Calculated properties

r²SCAN+rVV10 predicts that non-crystalline Zr-Si-O (cation ratio Zr:Si = 83:17) (remark: a learned potential made the glass) has a harmonic phonon specific heat at 100 K of 0.185 J/g·K, a harmonic phonon specific heat at 150 K of 0.292 J/g·K, a harmonic phonon specific heat at 200 K of 0.376 J/g·K, a harmonic phonon specific heat at 250 K of 0.438 J/g·K, a harmonic phonon specific heat at room temperature of 0.485 J/g·K and a harmonic phonon specific heat at 400 K of 0.546 J/g·K.